Computed values

MACE-MPA-0 (machine-learned potential) gives ZrSc$_{2}$Pt$_{3}$Pd$_{3}$In$_{3}$ (Imm2, #44) (remark: doubtful: the cell and its end members may not have kept one structure) a ΔH$_{mix}$ relative to ScPtPdIn (F$\bar{4}$3m) and ZrPtPdIn (F$\bar{4}$3m) of 1.067 meV/atom.